DFT results

* triclinic Tm₄(Te₄O₁₀)(SO₄)₄ [P1̄]: r2SCAN meta-GGA electron density of states mass 3.3 m_e, effective density of conduction states at 300 K 1.5e+20 per cm³, distance to the next conduction band 0.57 eV, hole mass 7.2 m_e, hole density of states mass 6.7 m_e, effective density of valence states at 300 K 4.3e+20 per cm³
* tetragonal ScCo₈ [I4/mmm]: r2SCAN meta-GGA interband ε2 (3 eV) 17, interband ε2 (5 eV) 6.0
* RbAuPSeS2 [C2/m]: r²SCAN+rVV10 electron density of states mass 0.71 m_e, effective density of conduction states at 300 K 1.5e+19 per cm³, distance to the next conduction band 0.54 eV, hole mass 1.1 m_e, hole density of states mass 1.3 m_e, effective density of valence states at 300 K 3.9e+19 per cm³
* trigonal Ca₃Au₄Zn₂In₂ [P3̄m1]: r2SCAN meta-GGA mean Bader basin volume (Ca) 13.9 Å³, mean Bader basin volume (Au) 31.3 Å³, mean Bader basin volume (Zn) 18.9 Å³, mean Bader basin volume (In) 23.9 Å³
* hexagonal Y₃Ni₂IrIn₃ [P6̄2m]: r2SCAN meta-GGA states at the Fermi level per eV per atom of its element (Y 4d) 1.03, states at the Fermi level per eV per atom of its element (Ni 3d) 0.47, states at the Fermi level per eV per atom of its element (Ir 5d) 0.51, states at the Fermi level per eV per atom of its element (In 5s) 0.032, states at the Fermi level per eV per atom of its element (In 5p) 0.69
* monoclinic Cs₂UNp₂Se₆ [C2/m]: r²SCAN+rVV10 magnetic moment 0.00 μB/atom
* orthorhombic Pd₂GeSi [Pmc2₁]: r2SCAN meta-GGA unscreened plasma energy of free electrons 5.22 eV, least unscreened plasma energy over polarisations 4.73 eV, lowest plasmon 18.40 eV, sunlight absorbed by an opaque piece 43 %, daylight through a 10 nm film 22 %, width of hyperbolic range 0.00 eV
* rhombohedral SnP₂Se₃S₃ [R3]: r²SCAN+rVV10 distance to the next valence band 0.41 eV
* Sc4GaBiN [Cmcm]: r2SCAN meta-GGA magnetisation 0.066 T, spin polarisation at Fermi level 34 %
* hexagonal YAu₂Zn₃ [P6/mmm]: r2SCAN meta-GGA states at the Fermi level per eV per atom of its element (Y 4d) 1.11, states at the Fermi level per eV per atom of its element (Au 5d) 0.072, states at the Fermi level per eV per atom of its element (Zn 3d) 0.007
* rhombohedral Mg₂Pt₃Si₂ [R3m]: r2SCAN meta-GGA states at Fermi level with spin-orbit coupling 0.50 per eV per atom, cohesive energy with spin-orbit coupling 4.67 eV/atom
* cubic La₃GdO [Pm3̄m]: r²SCAN+rVV10 log moment slope with log volume 0.58, hydrostatic bulk modulus 50.0 GPa